CaSr3O4 (space group Pm-3m, #221) by DFT-r2SCAN => shear modulus 64 GPa, Young's modulus 157 GPa
FeBiO4 (space group I41md, #109) by r2SCAN+U => shear modulus 75 GPa, Young's modulus 197 GPa
Tl2BiSbTe4 (space group R-3m) by r2SCAN+rVV10 => shear modulus 21 GPa, Young's modulus 53 GPa
Al2Fe4Y3 (space group P-1, #2) by DFT-r2SCAN => shear modulus 53 GPa, Young's modulus 132 GPa
Hf4GaN2 (space group Cmcm) by DFT-r2SCAN => shear modulus 103.3 GPa, Young's modulus 263 GPa
MgBeTe2 (space group I-42d) by r2SCAN+rVV10 => shear modulus 23 GPa, Young's modulus 59 GPa
Fe11VY (space group Imm2, #44) by DFT-r2SCAN => shear modulus 79 GPa, Young's modulus 199 GPa
Cu2NiSiO5 (space group C2/m) by DFT-r2SCAN => shear modulus 49 GPa, Young's modulus 131 GPa